non-crystalline SiO₂ with 4.1 surface OH groups per square nanometer, bis(ethylcyclopentadienyl)ruthenium adsorbed on a full inhibitor layer of hexamethyldisilazane (bound by SiMe3(NHSiMe3) + H* → SiC3H9* + SiC3H11N; 2.8 per nm²), lateral cell area: 1.45 nm² by ωB97M-V//r²SCAN+rVV10 (remark: not checked against measurements; one patch of a glass that a learned potential made; the slab has a lower form) → molecular adsorption energy, E(surface + molecule) − E(surface) − E(molecule) -0.75 eV
amorphous Al2O3 with 7.2 OH per nm², H2 adsorbed on a full inhibitor layer of benzenethiol (bound by PhSH + OH* → C6H5S* + H2O; 2.7 per nm²), 1.11 nm² cell by r²SCAN+rVV10 (remark: this method missed its lab check on layers' densities and losses; includes a surface proton's move; one patch of a glass that a learned potential made; the reference surface relaxed to a lower form; the slab has a lower form) → molecular adsorption energy, E(surface + molecule) − E(surface) − E(molecule) -0.05 eV
amorphous Si3N4 with 4.3 NH2 and 4.3 NH per nm², carrying the product of Ru(dmbd)(CO)3 → Ru(dmbd)(CO)2* + CO, H2 adsorbed, 1.16 nm² cell by optB88-vdW//r²SCAN+rVV10 (remark: not checked against measurements; one patch of a glass that a learned potential made; the slab has a lower form) → molecular adsorption energy, E(surface + molecule) − E(surface) − E(molecule) -0.11 eV
non-crystalline TiO₂ with 4.1 surface OH groups per square nanometer, tetrakis(dimethylamido)hafnium adsorbed on a full inhibitor layer of trimethoxy(propyl)silane (bound by Si(nPr)(OMe)3 + H* → SiC5H13O2* + CH4O; 2.0 per nm²), less one molecule per cell,, lateral cell area: 1.46 nm² by HSE06-D3(BJ)//r²SCAN+rVV10 (remark: not checked against measurements; one patch of a glass that a learned potential made) → molecular adsorption energy, E(surface + molecule) − E(surface) − E(molecule) -1.09 eV
non-crystalline HfO₂ with 6.7 surface OH groups per square nanometer, butyl(dimethylamino)dimethylsilane adsorbed, lateral cell area: 1.19 nm² by optB88-vdW//r²SCAN+rVV10 (remark: not checked against measurements; crowded by its periodic images; one patch of a glass that a learned potential made) → molecular adsorption energy, E(surface + molecule) − E(surface) − E(molecule) -1.50 eV
clean Ru(0001), tetrakis(tert-butoxo)hafnium adsorbed on a full inhibitor layer of aniline (bound by aniline → C6H6N* + ½ H2; 1.9 per nm²), less one molecule per cell,, lateral cell area: 1.57 nm² by optB88-vdW//r²SCAN+rVV10 (remark: not checked against measurements) → molecular adsorption energy, E(surface + molecule) − E(surface) − E(molecule) -1.51 eV
bare TiN(100), MoO2Br2 adsorbed on a full inhibitor layer of acetylacetone (enol) (bound by Hacac → C5H7O2* + ½ H2; 3.4 per nm²), 1.78 nm² cell by r²SCAN+rVV10 (remark: not checked against measurements; its electronic state is in doubt; the adsorbed precursor is ionized, so this holds only at about one per cell) → molecular adsorption energy, E(surface + molecule) − E(surface) − E(molecule) -1.16 eV
clean Mo(110), H2 adsorbed on a full inhibitor layer of chlorotrimethylsilane (bound by SiMe3Cl → SiC3H9* + Cl*; 2.0 per nm²), lateral cell area: 1.54 nm² by r²SCAN+rVV10 (remark: this method missed its lab check on layers' densities and losses) → molecular adsorption energy, E(surface + molecule) − E(surface) − E(molecule) -0.09 eV
clean W(110), MoCl5 adsorbed on a full inhibitor layer of ethanol (bound by EtOH → C2H5O* + ½ H2; 6.7 per nm²), less one molecule per cell,, lateral cell area: 1.48 nm² by optB88-vdW//r²SCAN+rVV10 (remark: not checked against measurements; it binds more strongly between the inhibitors; the adsorbed precursor is ionized, so this holds only at about one per cell; the reference layer relaxed to a lower form) → molecular adsorption energy, E(surface + molecule) − E(surface) − E(molecule) -2.00 eV
pristine C54-TiSi₂(001), tricarbonyl(trimethylenemethane)ruthenium adsorbed on a full inhibitor layer of (dimethylamino)trimethylsilane (bound by SiMe3(NMe2) → SiC3H9* + C2H6N*; 1.3 per nm²), less one molecule per cell,, lateral cell area: 1.57 nm² by rev-vdW-DF2//r²SCAN+rVV10 (remark: not checked against measurements; the adsorbed molecule has taken so much charge that it has all but reacted; the slab has a lower form) → molecular adsorption energy, E(surface + molecule) − E(surface) − E(molecule) -2.93 eV
bare Si(100), with buckled dimers (p(2×2)), SiH3Cl adsorbed, 1.18 nm² cell by HSE06-D3(BJ)//r²SCAN+rVV10 (remark: not checked against measurements) → molecular adsorption energy, E(surface + molecule) − E(surface) − E(molecule) -0.62 eV
hydroxylated monoclinic ZrO₂(1̄11) facet bearing 4.5 bridging OH groups per square nanometer, butanethiol adsorbed, lateral cell area: 1.33 nm² by optB88-vdW//r²SCAN+rVV10 (remark: not checked against measurements; includes a rearrangement of the surface) → molecular adsorption energy, E(surface + molecule) − E(surface) − E(molecule) -1.18 eV